Simulation summary

HSE06+D3(BJ) predicts that PF3 (Ama2) (at 1 GPa) (remark: without LO-TO splitting) has a maximum zone-center phonon frequency (no LO-TO splitting) of 868 1/cm.